Calculated properties

| compound | space group | system | theory | remark | result |
|---|---|---|---|---|---|
| Co2YB2 | I4/mmm | r2SCAN-relaxed structure | LAK + Boltzmann transport with a constant relaxation time | the same calculation in r2SCAN missed its lab check on Hall coefficients for a constant mean free path | ordinary low-field Hall coefficient R_H for B ∥ a at 295 K (negative for electrons) 2.02 ×10⁻¹⁰ m³/C; ordinary part of the weak-field Hall coefficient at 295 K for H//c (R_H < 0 if electron-like) 1.98 ×10⁻¹⁰ m³/C; ordinary ⟨R_H⟩ (295 K, B → 0, orientation average) 2.01 ×10⁻¹⁰ m³/C |
| Rh2CaB2 | Fddd | structure optimized with r2SCAN, axes chosen so that c > b > a | r²SCAN + SOC + Boltzmann transport with a constant relaxation time | the same calculation in r2SCAN missed its lab check on Hall coefficients for a constant mean free path | ordinary low-field Hall coefficient R_H for B ∥ a at 295 K (negative for electrons) 18.4 ×10⁻¹⁰ m³/C; ordinary low-field Hall coefficient R_H for B ∥ b at 295 K (negative for electrons) 4.78 ×10⁻¹⁰ m³/C; ordinary part of the weak-field Hall coefficient at 295 K for H//c (R_H < 0 if electron-like) -6.08 ×10⁻¹⁰ m³/C; ordinary ⟨R_H⟩ (295 K, B → 0, orientation average) 5.68 ×10⁻¹⁰ m³/C |
| CoNb4Si | P4/mcc | r2SCAN-relaxed structure | PBEsol + Boltzmann transport with a constant relaxation time | the same calculation in r2SCAN missed its lab check on Hall coefficients for a constant mean free path; a component's sign depends on the scattering that is assumed | ordinary low-field Hall coefficient R_H for B ∥ a at 295 K (negative for electrons) 2.55 ×10⁻¹⁰ m³/C; ordinary part of the weak-field Hall coefficient at 295 K for H//c (R_H < 0 if electron-like) -0.187 ×10⁻¹⁰ m³/C; ordinary ⟨R_H⟩ (295 K, B → 0, orientation average) 1.64 ×10⁻¹⁰ m³/C |
| PbCdLi2 | Fm-3m | r2SCAN-relaxed structure | LAK + Boltzmann transport with a constant mean free path | the same calculation in r2SCAN missed its lab check; the mean Hall coefficient's sign depends on the scattering that is assumed | ordinary R_H (295 K, B → 0) 1.07 ×10⁻¹⁰ m³/C |
| Ga3Rh | Cmcm | a < c < b | r²SCAN + Boltzmann transport with electron-phonon scattering | this method missed its lab check on Hall coefficients for a constant mean free path | ordinary low-field Hall coefficient R_H for B ∥ a at 295 K (negative for electrons) 5.75 ×10⁻¹⁰ m³/C; ordinary low-field Hall coefficient R_H for B ∥ b at 295 K (negative for electrons) 4.20 ×10⁻¹⁰ m³/C; ordinary part of the weak-field Hall coefficient at 295 K for H//c (R_H < 0 if electron-like) 3.05 ×10⁻¹⁰ m³/C; ordinary ⟨R_H⟩ (295 K, B → 0, orientation average) 4.33 ×10⁻¹⁰ m³/C; phonon-limited μ_H at 295 K (from directional averages) 13 cm²/Vs |
| Cu4Nb5Si4 | I4/m | r2SCAN-relaxed structure | r²SCAN + Boltzmann transport with a constant relaxation time | this method missed its lab check on Hall coefficients for a constant mean free path | ordinary low-field Hall coefficient R_H for B ∥ a at 295 K (negative for electrons) 0.518 ×10⁻¹⁰ m³/C; ordinary part of the weak-field Hall coefficient at 295 K for H//c (R_H < 0 if electron-like) -12.8 ×10⁻¹⁰ m³/C; ordinary ⟨R_H⟩ (295 K, B → 0, orientation average) -3.93 ×10⁻¹⁰ m³/C |
| SnPd5Si | P4/mmm | r2SCAN-relaxed structure | HSE06 + Boltzmann transport with a constant mean free path | the same calculation in r2SCAN missed its lab check | ordinary low-field Hall coefficient R_H for B ∥ a at 295 K (negative for electrons) 4.56 ×10⁻¹⁰ m³/C; ordinary part of the weak-field Hall coefficient at 295 K for H//c (R_H < 0 if electron-like) 3.13 ×10⁻¹⁰ m³/C; ordinary ⟨R_H⟩ (295 K, B → 0, orientation average) 4.09 ×10⁻¹⁰ m³/C |
| ZrIn2 | I41/amd | r2SCAN structure | LAK + Boltzmann transport with a constant mean free path | the same calculation in r2SCAN missed its lab check; a component's sign depends on the scattering that is assumed | ordinary low-field Hall coefficient R_H for B ∥ a at 295 K (negative for electrons) 3.33 ×10⁻¹⁰ m³/C; ordinary part of the weak-field Hall coefficient at 295 K for H//c (R_H < 0 if electron-like) 4.66 ×10⁻¹⁰ m³/C; ordinary ⟨R_H⟩ (295 K, B → 0, orientation average) 3.78 ×10⁻¹⁰ m³/C |
| InNi2Sc2 | P4/mbm | r2SCAN-relaxed structure | HSE06 + Boltzmann transport with a constant mean free path | the same calculation in r2SCAN missed its lab check; so anisotropic that a polycrystal's value can lie far from the mean | ordinary low-field Hall coefficient R_H for B ∥ a at 295 K (negative for electrons) -3.00 ×10⁻¹⁰ m³/C; ordinary part of the weak-field Hall coefficient at 295 K for H//c (R_H < 0 if electron-like) -33.0 ×10⁻¹⁰ m³/C; ordinary ⟨R_H⟩ (295 K, B → 0, orientation average) -13.0 ×10⁻¹⁰ m³/C |
| Ni6Lu3Si2 | Im-3m | r2SCAN-relaxed structure | r²SCAN + Boltzmann transport with a constant relaxation time | this method missed its lab check on Hall coefficients for a constant mean free path | ordinary R_H (295 K, B → 0) -12.0 ×10⁻¹⁰ m³/C |
| Rh3YSi2 | P6/mmm | r2SCAN-relaxed structure | r²SCAN + Boltzmann transport with a constant mean free path | this method missed its lab check; so anisotropic that a polycrystal's value can lie far from the mean | ordinary low-field Hall coefficient R_H for B ∥ a at 295 K (negative for electrons) 0.122 ×10⁻¹⁰ m³/C; ordinary part of the weak-field Hall coefficient at 295 K for H//c (R_H < 0 if electron-like) -11.1 ×10⁻¹⁰ m³/C; ordinary ⟨R_H⟩ (295 K, B → 0, orientation average) -3.60 ×10⁻¹⁰ m³/C |
| Mo2NiB2 | Immm | r2SCAN structure, axes a < b < c | PBEsol + Boltzmann transport with a constant relaxation time | the same calculation in r2SCAN missed its lab check on Hall coefficients for a constant mean free path | ordinary low-field Hall coefficient R_H for B ∥ a at 295 K (negative for electrons) 4.89 ×10⁻¹⁰ m³/C; ordinary low-field Hall coefficient R_H for B ∥ b at 295 K (negative for electrons) -5.73 ×10⁻¹⁰ m³/C; ordinary part of the weak-field Hall coefficient at 295 K for H//c (R_H < 0 if electron-like) 1.92 ×10⁻¹⁰ m³/C; ordinary ⟨R_H⟩ (295 K, B → 0, orientation average) 0.362 ×10⁻¹⁰ m³/C |
| LiRuSn4 | I4/mcm | r2SCAN structure | r²SCAN + SOC + Boltzmann transport with a constant relaxation time | the same calculation in r2SCAN missed its lab check on Hall coefficients for a constant mean free path; so anisotropic that a polycrystal's value can lie far from the mean | ordinary low-field Hall coefficient R_H for B ∥ a at 295 K (negative for electrons) 5.32 ×10⁻¹⁰ m³/C; ordinary part of the weak-field Hall coefficient at 295 K for H//c (R_H < 0 if electron-like) 13.2 ×10⁻¹⁰ m³/C; ordinary ⟨R_H⟩ (295 K, B → 0, orientation average) 7.96 ×10⁻¹⁰ m³/C |
| Sn2Au2Ba | P4/nmm | r2SCAN-relaxed structure | PBEsol + Boltzmann transport with a constant mean free path | the same calculation in r2SCAN missed its lab check; so anisotropic that a polycrystal's value can lie far from the mean | ordinary low-field Hall coefficient R_H for B ∥ a at 295 K (negative for electrons) 4.44 ×10⁻¹⁰ m³/C; ordinary part of the weak-field Hall coefficient at 295 K for H//c (R_H < 0 if electron-like) -1.74 ×10⁻¹⁰ m³/C; ordinary ⟨R_H⟩ (295 K, B → 0, orientation average) 2.38 ×10⁻¹⁰ m³/C |
| CuLuSb2 | P4/nmm | r2SCAN-relaxed structure | PBEsol + Boltzmann transport with a constant mean free path | the same calculation in r2SCAN missed its lab check; the mean Hall coefficient's sign depends on the scattering that is assumed; so anisotropic that a polycrystal's value can lie far from the mean | ordinary low-field Hall coefficient R_H for B ∥ a at 295 K (negative for electrons) -0.449 ×10⁻¹⁰ m³/C; ordinary part of the weak-field Hall coefficient at 295 K for H//c (R_H < 0 if electron-like) 1.39 ×10⁻¹⁰ m³/C; ordinary ⟨R_H⟩ (295 K, B → 0, orientation average) 0.165 ×10⁻¹⁰ m³/C |
| Ni2SrGe2 | I4/mmm | r2SCAN-relaxed structure | PBEsol + Boltzmann transport with a constant mean free path | the same calculation in r2SCAN missed its lab check | ordinary low-field Hall coefficient R_H for B ∥ a at 295 K (negative for electrons) 0.090 ×10⁻¹⁰ m³/C; ordinary part of the weak-field Hall coefficient at 295 K for H//c (R_H < 0 if electron-like) 0.622 ×10⁻¹⁰ m³/C; ordinary ⟨R_H⟩ (295 K, B → 0, orientation average) 0.267 ×10⁻¹⁰ m³/C |
| tetragonal BaNi2As2 | I4/mmm | r2SCAN structure | LAK + Boltzmann transport with a constant mean free path | the same calculation in r2SCAN missed its lab check; a component's sign depends on the scattering that is assumed; so anisotropic that a polycrystal's value can lie far from the mean | ordinary low-field Hall coefficient R_H for B ∥ a at 295 K (negative for electrons) -0.882 ×10⁻¹⁰ m³/C; ordinary part of the weak-field Hall coefficient at 295 K for H//c (R_H < 0 if electron-like) 0.470 ×10⁻¹⁰ m³/C; ordinary ⟨R_H⟩ (295 K, B → 0, orientation average) -0.431 ×10⁻¹⁰ m³/C |
| L21 GaVNi2 | - | r2SCAN-relaxed structure | r²SCAN + Boltzmann transport with a constant mean free path | this method missed its lab check; the lattice has imaginary phonons at 295 K in one or more functionals | ordinary R_H (295 K, B → 0) 2.58 ×10⁻¹⁰ m³/C |
| NiLuBC | P4/nmm | r2SCAN-relaxed structure | PBEsol + Boltzmann transport with a constant mean free path | the same calculation in r2SCAN missed its lab check; a component's sign depends on the scattering that is assumed | ordinary low-field Hall coefficient R_H for B ∥ a at 295 K (negative for electrons) -6.01 ×10⁻¹⁰ m³/C; ordinary part of the weak-field Hall coefficient at 295 K for H//c (R_H < 0 if electron-like) 2.04 ×10⁻¹⁰ m³/C; ordinary ⟨R_H⟩ (295 K, B → 0, orientation average) -3.33 ×10⁻¹⁰ m³/C |
| Sn2PdLa | Cmcm | geometry optimized at the r²SCAN level, axis convention a < c < b | LAK + Boltzmann transport with a constant relaxation time | the same calculation in r2SCAN missed its lab check on Hall coefficients for a constant mean free path; a component's sign depends on the scattering that is assumed; so anisotropic that a polycrystal's value can lie far from the mean | ordinary low-field Hall coefficient R_H for B ∥ a at 295 K (negative for electrons) 7.52 ×10⁻¹⁰ m³/C; ordinary low-field Hall coefficient R_H for B ∥ b at 295 K (negative for electrons) 0.555 ×10⁻¹⁰ m³/C; ordinary part of the weak-field Hall coefficient at 295 K for H//c (R_H < 0 if electron-like) 0.589 ×10⁻¹⁰ m³/C; ordinary ⟨R_H⟩ (295 K, B → 0, orientation average) 2.89 ×10⁻¹⁰ m³/C |
| Ru2CaAs2 | I4/mmm | r2SCAN-relaxed structure | PBEsol + Boltzmann transport with a constant mean free path | the same calculation in r2SCAN missed its lab check | ordinary low-field Hall coefficient R_H for B ∥ a at 295 K (negative for electrons) 2.35 ×10⁻¹⁰ m³/C; ordinary part of the weak-field Hall coefficient at 295 K for H//c (R_H < 0 if electron-like) -4.35 ×10⁻¹⁰ m³/C; ordinary ⟨R_H⟩ (295 K, B → 0, orientation average) 0.116 ×10⁻¹⁰ m³/C |
| hexagonal ZrP | P63/mmc | r2SCAN-relaxed structure | HSE06 + Boltzmann transport with a constant relaxation time | the same calculation in r2SCAN missed its lab check on Hall coefficients for a constant mean free path | ordinary low-field Hall coefficient R_H for B ∥ a at 295 K (negative for electrons) -18.6 ×10⁻¹⁰ m³/C; ordinary part of the weak-field Hall coefficient at 295 K for H//c (R_H < 0 if electron-like) -6.79 ×10⁻¹⁰ m³/C; ordinary ⟨R_H⟩ (295 K, B → 0, orientation average) -14.7 ×10⁻¹⁰ m³/C |
| Al3Zr4 | P6/mmm | r2SCAN-relaxed structure | r²SCAN + SOC + Boltzmann transport with a constant relaxation time | the same calculation in r2SCAN missed its lab check on Hall coefficients for a constant mean free path; may not be converged | ordinary low-field Hall coefficient R_H for B ∥ a at 295 K (negative for electrons) 1.26 ×10⁻¹⁰ m³/C; ordinary part of the weak-field Hall coefficient at 295 K for H//c (R_H < 0 if electron-like) 7.16 ×10⁻¹⁰ m³/C; ordinary ⟨R_H⟩ (295 K, B → 0, orientation average) 3.22 ×10⁻¹⁰ m³/C |
| IrY3 | Pnma | r²SCAN geometry, c < a < b setting | r²SCAN + SOC + Boltzmann transport with a constant relaxation time | the same calculation in r2SCAN missed its lab check on Hall coefficients for a constant mean free path; a component's sign depends on the scattering that is assumed | ordinary low-field Hall coefficient R_H for B ∥ a at 295 K (negative for electrons) -5.73 ×10⁻¹⁰ m³/C; ordinary low-field Hall coefficient R_H for B ∥ b at 295 K (negative for electrons) -7.70 ×10⁻¹⁰ m³/C; ordinary part of the weak-field Hall coefficient at 295 K for H//c (R_H < 0 if electron-like) 3.98 ×10⁻¹⁰ m³/C; ordinary ⟨R_H⟩ (295 K, B → 0, orientation average) -3.15 ×10⁻¹⁰ m³/C |
| NiLuP | P63/mmc | r2SCAN-relaxed structure | r²SCAN + SOC + Boltzmann transport with a constant mean free path | the same calculation in r2SCAN missed its lab check | ordinary low-field Hall coefficient R_H for B ∥ a at 295 K (negative for electrons) -1.92 ×10⁻¹⁰ m³/C; ordinary part of the weak-field Hall coefficient at 295 K for H//c (R_H < 0 if electron-like) 7.84 ×10⁻¹⁰ m³/C; ordinary ⟨R_H⟩ (295 K, B → 0, orientation average) 1.34 ×10⁻¹⁰ m³/C |
| Y5Si3 | P63/mcm | r2SCAN structure | r²SCAN + Boltzmann transport with a constant mean free path | this method missed its lab check | ordinary low-field Hall coefficient R_H for B ∥ a at 295 K (negative for electrons) -8.39 ×10⁻¹⁰ m³/C; ordinary part of the weak-field Hall coefficient at 295 K for H//c (R_H < 0 if electron-like) -31.1 ×10⁻¹⁰ m³/C; ordinary ⟨R_H⟩ (295 K, B → 0, orientation average) -16.0 ×10⁻¹⁰ m³/C |
| Pb3Lu | Pm-3m | r2SCAN-relaxed structure | HSE06 + Boltzmann transport with a constant mean free path | the same calculation in r2SCAN missed its lab check | ordinary R_H (295 K, B → 0) 2.50 ×10⁻¹⁰ m³/C |
| β-SnLi | I41/amd | r2SCAN-relaxed structure | PBEsol + Boltzmann transport with a constant mean free path | the same calculation in r2SCAN missed its lab check | ordinary low-field Hall coefficient R_H for B ∥ a at 295 K (negative for electrons) 7.80 ×10⁻¹⁰ m³/C; ordinary part of the weak-field Hall coefficient at 295 K for H//c (R_H < 0 if electron-like) 2.07 ×10⁻¹⁰ m³/C; ordinary ⟨R_H⟩ (295 K, B → 0, orientation average) 5.89 ×10⁻¹⁰ m³/C |
| Nb3AsTe3 | P63/m | r2SCAN structure | PBEsol + Boltzmann transport with a constant mean free path | the same calculation in r2SCAN missed its lab check; so anisotropic that a polycrystal's value can lie far from the mean | ordinary low-field Hall coefficient R_H for B ∥ a at 295 K (negative for electrons) -16.0 ×10⁻¹⁰ m³/C; ordinary part of the weak-field Hall coefficient at 295 K for H//c (R_H < 0 if electron-like) -20.2 ×10⁻¹⁰ m³/C; ordinary ⟨R_H⟩ (295 K, B → 0, orientation average) -17.4 ×10⁻¹⁰ m³/C |
| CrB-type SrGe | Cmcm | r2SCAN structure, axes c < a < b | r²SCAN + Boltzmann transport with a constant mean free path | this method missed its lab check; so anisotropic that a polycrystal's value can lie far from the mean | ordinary low-field Hall coefficient R_H for B ∥ a at 295 K (negative for electrons) -19.1 ×10⁻¹⁰ m³/C; ordinary low-field Hall coefficient R_H for B ∥ b at 295 K (negative for electrons) 7.84 ×10⁻¹⁰ m³/C; ordinary part of the weak-field Hall coefficient at 295 K for H//c (R_H < 0 if electron-like) -17.5 ×10⁻¹⁰ m³/C; ordinary ⟨R_H⟩ (295 K, B → 0, orientation average) -9.59 ×10⁻¹⁰ m³/C |
| Sn3Pd | Cmce | r2SCAN-optimized geometry with lattice parameters b < c < a | HSE06 + Boltzmann transport with a constant mean free path | the same calculation in r2SCAN missed its lab check | ordinary low-field Hall coefficient R_H for B ∥ a at 295 K (negative for electrons) -5.34 ×10⁻¹⁰ m³/C; ordinary low-field Hall coefficient R_H for B ∥ b at 295 K (negative for electrons) 2.70 ×10⁻¹⁰ m³/C; ordinary part of the weak-field Hall coefficient at 295 K for H//c (R_H < 0 if electron-like) -2.24 ×10⁻¹⁰ m³/C; ordinary ⟨R_H⟩ (295 K, B → 0, orientation average) -1.63 ×10⁻¹⁰ m³/C |
| La4As3 | I-43d | r2SCAN-relaxed structure | LAK + Boltzmann transport with a constant relaxation time | the same calculation in r2SCAN missed its lab check on Hall coefficients for a constant mean free path; without dispersion, so weakly bound layers or chains may lie too far apart; the mean Hall coefficient's sign depends on the scattering that is assumed | ordinary R_H (295 K, B → 0) 2.80 ×10⁻¹⁰ m³/C |